DFT results

We ran a mean-field microkinetic model on optB88-vdW//rev-vdW-DF2 (worse than guessing on published processes) on thermally activated ALD of Ir on the (111) face of iridium by dosing Ir(MeCp)(1,3-cyclohexadiene), then NH3 and finally H2 in each cycle (doses: 10 Pa for 2 s then 100 Pa for 10 s then 100 Pa for 10 s, with 5 s purges, chd: 1,3-cyclohexadiene) (remark: this model missed its lab check; the model has no sink for the precursor's carbon, so any that stays limits growth; no growth of Ir, with solid C favoured; that may be false, as this functional puts deposition too far uphill; not yet steady) and found that its net Ir growth per cycle (100 °C) is 0.00 atoms/nm².